DFT results

HISS run on C4HfTa4V in P2/m, boron at the carbon position (next to 2 Hf, 3 Ta and 1 V), 1 in 16 finished: density of electronic states g(E) within roughly 0.4 eV on either side of the Fermi level = 0.230 states/eV per atom
DFT-r2SCAN run on ZrTiFe2 in P4/mmm, Mg substituting for Ti, 1 in 8 finished: density of electronic states g(E) within roughly 0.4 eV on either side of the Fermi level = 0.301 states/eV per atom
DFT-PBEsol run on Ba5Bi2P in P-1, carbon at the phosphorus position, 1 in 4 finished: density of electronic states g(E) within roughly 0.4 eV on either side of the Fermi level = 0.574 states/eV per atom
DFT-r2SCAN run on As5La8S3 in R-3m, neutral lanthanum interstitial, 32-atom cell finished: density of electronic states g(E) within roughly 0.4 eV on either side of the Fermi level = 0.403 states/eV per atom
mBEEF run on Ca2Pt3RhSi4 in C222 finished: density of electronic states g(E) within roughly 0.4 eV on either side of the Fermi level = 0.370 states/eV per atom
DFT-HSE06 run on Cu2Sc3Zn in P-3m1, neutral scandium monovacancy (next to 4 Cu and 4 Zn), 36-atom cell finished: density of electronic states g(E) within roughly 0.4 eV on either side of the Fermi level = 0.590 states/eV per atom
DFT-r2SCAN run on Hf2NbS10Zr2 in P3m1, selenium at the sulfur position (site 4 of 10), 1 in 30 finished: density of electronic states g(E) within roughly 0.4 eV on either side of the Fermi level = 0.201 states/eV per atom
DFT-PBEsol run on GdMnSi in P4/nmm finished: density of electronic states g(E) within roughly 0.4 eV on either side of the Fermi level = 0.844 states/eV per atom, spin polarization around the Fermi energy = -19.97 %, largest single-site spin moment (m_max) = 7.125 Bohr magnetons